rVV10 run on Pt5SSe8Te (P3m1), neutral Se-on-Pt antisite (site 1 of 5), 45-atom cell finished: density of states N(E) averaged over approximately E_F ± 0.4 eV = 0.309 states/eV per atom
optB88-vdW run on In1 Pd3 Sn4 Sr2 (P-4m2), point defect Sn_i×, supercell size: 30 atoms finished: density of states N(E) averaged over approximately E_F ± 0.4 eV = 0.369 states/eV per atom
DFT (PBEsol) run on Pt2 Sc3 Sn3 (P31m), point defect Sc_i×, supercell size: 24 atoms finished: density of states N(E) averaged over approximately E_F ± 0.4 eV = 0.492 states/eV per atom
DFT-LDA run on Hg1 Ir2 O6 (P-31m), point defect O_i×, supercell size: 27 atoms finished: density of states N(E) averaged over approximately E_F ± 0.4 eV = 0.739 states/eV per atom, M_tot per cell = 0.001 μ_B, highest spin moment of any atom = 0.001 μ_B